Simulation summary

Calculations on LuTiAl₆ [P4/mmm, tetragonal] with PBEsol yield a C33 of 186.1 GPa, a C44 of 76.22 GPa, a Poisson's ratio (Hill) of 0.203, an isotropic aggregate V_P of 6.352 km/s, a S-wave velocity of the polycrystalline material of 3.879 km/s and an elastic Debye temperature θ_D of 500.1 K.

With r2SCAN, we obtain for NbAl [Cmmm, orthorhombic] a S-wave velocity of the polycrystalline material of 3.495 km/s and an elastic Debye temperature θ_D of 455.0 K.

Calculations on NbAs2 [C2/m] (+1% biaxial strain in the (001) plane) with r2SCANh+SOC (remark: doubtful) yield a theoretical direct band gap of 0.380 eV.

With PET-OMat-S (machine-learned potential), we obtain for Ca₂NiIn [P4/mmm, tetragonal] a highest Γ-point phonon frequency of the simulation cell of 196.4 cm^-1.

Calculations on L12 PtPd3 [Pm-3m] with MS0 yield a V/N of 14.5 A^3/atom.

Calculations on orthorhombic LaTaO₄ ((010) in-plane biaxial strain of -1.2%) with r2SCAN yield an energy relative to the unstrained structure of 4.906 meV per atom and a mean in-plane stress σ_∥ (positive = tensile) of -4.877 GPa.

With MS2, we obtain for RuCu₂Ag [P3m1, trigonal] a near-Fermi-level density of states (DOS, window half-width ≈ 0.2 eV) of 0.747 states/eV per atom and a Fermi velocity averaged over the Fermi surface of 4.372 10⁵ m/s.

With r2SCAN, we obtain for KGeO₆I [P312, trigonal] a static dielectric constant of 6.9.

With HSE06, we obtain for Ag₂TeBr₄I₂ [I4/m, tetragonal] a formation energy per atom of -0.34 eV/atom.

With HSE06+D3(BJ), we obtain for La₂PBr₂ [C2/m, monoclinic] a theoretical energy band gap of 0.00 eV.

With r2SCAN, we obtain for HfThBr8 [I-4m2] a V/N of 30.3 A^3/atom.

With PBEsol, we obtain for Sr₂Y₂AgAuSe₆ [Amm2, orthorhombic] an isotropic aggregate V_P of 3.391 km/s, a S-wave velocity of the polycrystalline material of 1.599 km/s and an elastic Debye temperature θ_D of 184.4 K.

Calculations on MgHgSe₂ [Pmn2₁, orthorhombic] with HSE06 yield a cell parameter a of 3.950 Å, a cell length b of 8.126 Å, a lattice constant c of 6.412 Å, a volumetric mass density of 6.178 g/cm^3 and an average distance from each atom to its closest neighbor of 2.564 Å.

Calculations on LiCo₂P₂ [I4/mmm, tetragonal] with r2SCAN+rVV10 yield a near-Fermi-level density of states (DOS, window half-width ≈ 0.2 eV) of 0.491 states/eV per atom.

Calculations on CaSn₂ [Cmcm, orthorhombic] with LDA yield a V/N of 25.8 A^3/atom.

Calculations on zinc-blende SiGe ((111) in-plane biaxial strain of +1%) with HSEsol yield a theoretical direct band gap of 2.239 eV.